Simulation summary

DFT (PBE) gives the (11-20) surface of AlTaCSi (R3m) (6.1 Å film) a work function Φ of 4.1 eV.